Task: estimate the r2SCAN result for CaPd$_3$S$_4$ [#223].
Answer: bulk modulus K 106 GPa

Q: What does r2SCAN give for MgCoIn5 [P4/mmm]?
A: The bulk modulus K is 56 GPa.

Q: What does r2SCAN+U+rVV10 give for Mn(N2H5)2(SO4)2 [P-1]?
A: The bulk modulus K is 43 GPa.

Task: estimate the r2SCAN result for PrCrGe$_3$ [#194].
Answer: bulk modulus K 81 GPa